Calculated properties

| Compound | System | Functional | Result |
|---|---|---|---|
| intermediate in the aqueous oxidation of the Si-H bond of SiH(NH2)2-H (a cluster model of hydrogen-rich nitride or polysilazane) by peracetic acid | 3 further explicit waters, etchant at 1 mol/L, multistep oxidation; at this point: adduct | ωB97M-V/SMD//B3LYP-D4 | Si–H(leaving group) Wiberg bond index 0.85; charge of the central Si in Knizia's intrinsic atomic orbital scheme 1.26 e; charge of the departing H atom in the intrinsic atomic orbital basis -0.21 e; Wiberg bond index (WBI) for the new Si-O bond 0.50 |
| second transition state in the aqueous cleavage of the Si-H bond of SiH(NH2)2-H (a cluster model of hydrogen-rich nitride or polysilazane) by HF2⁻ | 3 further explicit waters, etchant at 1 mol/L, associative path; at this point: Si-O forms and 2 H transfers | ωB97M-V/SMD//B3LYP-D4 | Si–H(leaving group) Wiberg bond index 0.78; charge of the central Si in Knizia's intrinsic atomic orbital scheme 1.32 e; charge of the departing H atom in the intrinsic atomic orbital basis -0.28 e; Wiberg bond index (WBI) for the incipient Si–O bond 0.30 |